Be2ZnH6 in Ibam, #72 by r2SCAN shifted to the HSE06 gap → a-axis refractive index at 589 nm 1.81, refractive index nb at 589 nm 1.84, refractive index at 589 nm for light polarized along c 1.84